Simulation summary

GaIn₃P₂As₂ in #25 by r2SCAN meta-GGA => enthalpy of formation -0.39 eV/atom
MoNb₂Hf₂C₅ in #166 by DFT (PBE) => enthalpy of formation -0.64 eV/atom
Sr₄As₃ in #220 by DFT (PBEsol) (remark: doubtful: it includes the strain energy of another functional's geometry) => enthalpy of formation -1.09 eV/atom
Nb2TiVO8 in C2/m by WC (remark: doubtful: it includes the strain energy of another functional's geometry) => enthalpy of formation -2.72 eV/atom
Zr₂CSi in #166 by DFT (PBE) => enthalpy of formation -0.77 eV/atom
ZrAl₂SrO₆ in #123 by rSCAN (remark: doubtful: it includes the strain energy of another functional's geometry) => enthalpy of formation -3.30 eV/atom
CdZnAsCl in R3m by r2SCAN meta-GGA (remark: doubtful: it includes the strain energy of another functional's geometry) => enthalpy of formation -0.42 eV/atom
AlGa₃AsP₂Sb in #39 by DFT (PBEsol) => enthalpy of formation -0.32 eV/atom